At the r²SCAN level, Cu8TeS4 in Cm shows a ⟨q_Bader⟩(Cu) of 0.42 e, a ⟨q_Bader⟩(Te) of -0.19 e and a ⟨q_Bader⟩(S) of -0.79 e.

At the r²SCAN level, V6PdGa in Pm-3 shows a ⟨q_Bader⟩(V) of 0.51 e, a ⟨q_Bader⟩(Pd) of -1.84 e and a ⟨q_Bader⟩(Ga) of -1.19 e.

At the r²SCAN level, Pd4Pt3 intermetallic in C2/m shows a ⟨q_Bader⟩(Pd) of 0.07 e and a ⟨q_Bader⟩(Pt) of -0.09 e.

At the r²SCAN level, titanium niobium carbide (Ti2NbC2) in C2/c shows a ⟨q_Bader⟩(Ti) of 1.46 e, a ⟨q_Bader⟩(Nb) of 1.15 e and a ⟨q_Bader⟩(C) of -2.03 e.

At the r2SCAN+U+rVV10 level, Li2MnI5 in Cm shows a ⟨q_Bader⟩(Li) of 0.90 e, a ⟨q_Bader⟩(Mn) of 1.18 e and a ⟨q_Bader⟩(I) of -0.60 e.

According to r²SCAN, Mg3Pd4Cu intermetallic in R-3m has a ⟨q_Bader⟩(Mg) of 1.59 e, a ⟨q_Bader⟩(Pd) of -1.20 e and a ⟨q_Bader⟩(Cu) of 0.04 e.

At the r²SCAN level, hafnium palladium phosphide (HfPd7P2) in I4/mmm shows a ⟨q_Bader⟩(Hf) of 1.88 e, a ⟨q_Bader⟩(Pd) of -0.26 e and a ⟨q_Bader⟩(P) of -0.04 e.

According to r²SCAN, Ba3Cu2Si4 in C2/m has a ⟨q_Bader⟩(Ba) of 1.23 e, a ⟨q_Bader⟩(Cu) of -0.44 e and a ⟨q_Bader⟩(Si) of -0.70 e.

According to r²SCAN, PuP in Fm-3m has a ⟨q_Bader⟩(Pu) of 1.56 e and a ⟨q_Bader⟩(P) of -1.56 e.

At the r2SCAN+rVV10 level, francium thallium bromide (Fr2Tl3Br5) in C2/m shows a ⟨q_Bader⟩(Fr) of 0.85 e, a ⟨q_Bader⟩(Tl) of 0.66 e and a ⟨q_Bader⟩(Br) of -0.73 e.

According to r²SCAN, Th6Cd7 intermetallic in Pbam has a ⟨q_Bader⟩(Th) of 0.69 e and a ⟨q_Bader⟩(Cd) of -0.59 e.

At the r2SCAN+rVV10 level, Cs2BaInBi2 intermetallic in Pmc21 shows a ⟨q_Bader⟩(Cs) of 0.63 e, a ⟨q_Bader⟩(Ba) of 1.27 e, a ⟨q_Bader⟩(In) of 0.01 e and a ⟨q_Bader⟩(Bi) of -1.27 e.